First-principles data

MgZnAl4As4Te2 [Pmc21] by r²SCAN -> bulk modulus 62 GPa
BaNd2PdO5 (111) [P4/mbm] by r2SCAN+rVV10 (remark: may be polar) -> surface energy 1.70 J/m2
Fe4SiSb2 [I4/mcm] by r²SCAN -> formation energy 0.09 eV/atom
LaPd3Au2 [P6/mmm] by r²SCAN -> shear modulus 49 GPa, Young's modulus 132 GPa
Cu11S9 [R3m] by r²SCAN -> volume 16.3 Å³/atom
TaW2Si [P4/nmm] by r²SCAN -> bulk modulus 255 GPa
Ir2Cu2Zn3 [Ibam] by r²SCAN -> volume 13.4 Å³/atom
Ba4TiBi4 [C2/c] by r2SCAN+rVV10 (remark: another defect is cheaper) -> energy of the cheapest swap of two unlike atoms 3.45 eV
Ti3VO6 [R3] by SCAN -> calculated band gap 0.00 eV
double perovskite Sr2AlTaO6 by r²SCAN -> density 6.74 g/cm³, energy above competing phases -55 meV/atom, cohesive energy 6.57 eV/atom
Rh3In6Te [Fmm2], (100) surface by r²SCAN -> surface energy 0.95 J/m2
NiMn3Ge4O16 [Immm] by r2SCAN+U -> net magnetic moment 0.00 μB/atom
KPd2 [Fd-3m], interstitial H by r²SCAN -> binding energy of one added H atom 0.66 eV, volume that one added H atom takes up 7.8 Å³, change of the cell's net moment with one H atom added 0.00 μB
Sc3PtIn2 (10-11) [P-3m1] by r²SCAN -> surface energy 0.98 J/m2
Li8Th3ZrTe12 [P2] by r²SCAN -> shear modulus 8 GPa, Young's modulus 22 GPa
pyrochlore Y2Ti2O7 by HSE06 -> calculated band gap 4.49 eV
Zr2CuSi2PSe [P4/nmm] by r2SCAN, for its lowest face -> surface energy 0.13 J/m², work function 4.87 eV
Ba7Co2Ta3Nb2O21 [R-3m] by r²SCAN -> density 7.39 g/cm³, energy above competing phases 39 meV/atom, cohesive energy 6.45 eV/atom, states at Fermi level 0.07 per eV per atom
VO(NO3)3 [P21/c], (120) surface by r2SCAN+rVV10 -> surface energy 0.12 J/m2
AgIn8GaAl6O24 [P3m1] by r2SCANh -> largest atomic moment 0.80 μB, magnetisation 0.00 T
AlSi29C29N [Cm] by the study of doping limits (r2SCAN, against HSE06's band edges) -> n-type doping limit below the conduction-band bottom 0.49 eV, p-type doping limit above the valence-band top 0.49 eV, lower doping limit 0.49 eV
honeycomb Na2IrO3 by r²SCAN -> volume 11.3 Å³/atom
AgCuInGaSe4 [I-4] by HSE06 -> calculated least direct gap 1.03 eV
HfZr3I4F12 [C2/m] by r²SCAN -> shear modulus 17 GPa, Young's modulus 43 GPa